DFT results

AsSCl [P-1] | RPA@r²SCAN (remark: doubtful: it includes the strain energy of another functional's geometry) | E_form -0.48 eV/atom
IrNiPd4 [Amm2], biaxially strained by +1.5% in the (001) plane, cell otherwise fixed | PBEsol | mean nearest-neighbour (NN) spacing 2.669 Å | minimum distance from Ir to its nearest neighbors 2.696 Å | largest Ir–ligand distance in the first coordination shell 2.781 Å
AgBC4N4 [P-43m], at 3 GPa | HSE06 | calculated VBM–CBM gap 5.89 eV
NbW7 [P4/mmm], at 4 GPa | HSE06 | calculated VBM–CBM gap 0.00 eV
fcc Ar | r²SCAN+D3(BJ) | electron effective mass m* 0.57 m0; vs observed: electron mass 0.5 m_e (solid, from Wannier series of Xe impurity, impurity exciton spectra)
La2Pd4GaAl3 [P-4m2], -2.4% uniaxial strain along [001] | LDA+SOC | electronic DOS in a window of about ±0.2 eV centered on the Fermi energy 0.609 states/eV per atom | tension-positive uniaxial stress -1.355 GPa
chalcopyrite MgGeP2, +2% biaxial strain parallel to (001) | WC | calculated VBM–CBM gap 1.16 eV; vs observed: unstrained MgGeP2 (sphalerite, F-43m): band gap 2.0 eV
AlGa3S4I4 [Cm] | HSE06+D3 | calculated E_g (direct) 2.227 eV | harmonic average of the effective mass of holes over crystal directions 0.762 m0
BaPbTeO6 [P312] | MACE-MPA-0 (machine-learned potential) | E_form -1.68 eV/atom
AgGaTe2 [R3m] | PET-OMAD-S (machine-learned potential) | total energy with respect to the P-4m2-ordered phase 60.48 meV/atom
Ti6NiPt [Pm-3] | PBEsol | electronic DOS in a window of about ±0.2 eV centered on the Fermi energy 1.255 states/eV per atom
Pb2CdS3 [I4/mmm] | PBEsol | arithmetic mean of the Voigt and Reuss shear moduli 23.91 GPa | E_Hill 62.87 GPa | elastic stiffness coefficient c11 90.96 GPa | elastic stiffness coefficient c12 52.14 GPa | elastic stiffness coefficient c13 23.95 GPa | elastic stiffness coefficient c33 127.4 GPa